First-principles data

Experiment gives RbHSO4 (orthorhombic) a formation enthalpy of -273.7 kcal/mol. Calculations on RbHSO4 [No. 7] with r²SCAN yield an E_form of -1.67 eV per atom.

With r2SCAN+rVV10, we obtain for Ca2LaInN [P4/mmm] an E_form of -0.93 eV per atom.

Calculations on LaMg8Cu4 [I4/mmm] with r²SCAN yield an E_form of -0.09 eV per atom.

Calculations on K2Pd(NO3)4 [No. 14] with r²SCAN yield an E_form of -0.72 eV per atom.

With r²SCAN, we obtain for CaMo2Ge2C [No. 123] an E_form of -0.28 eV per atom.

Calculations on Li4MgTeO6 [No. 5] with r²SCAN yield an E_form of -2.12 eV per atom.

Calculations on SrAgIrF6 [No. 163] with r²SCAN yield an E_form of -2.33 eV per atom.

With r²SCAN, we obtain for Ag7Au3Sb [P3m1] an E_form of 0.06 eV per atom.